First-principles data

formula	case	functional	remark	segregation energy from its most stable form, off the lattice sites beside an empty Ni site, in bulk NiSi2 (negative if bound) [eV]
Ti substituting for Ni at the coincidence interface of Si-terminated NiSi2(111) with O-terminated α-quartz SiO2(0001)	substituting at the most open Ni lattice site, areal density one solute per 0.88 nm², 7:4 cell matching, rotation angle 19.1°, SiO2 in-plane strains of 2.4% and 2.4%	r2SCAN	not checked against measurements; an idealized interface, with no sites tried inside the SiO2; the partner has distorted; the two sides sheared, so it depends on the coverage	-0.55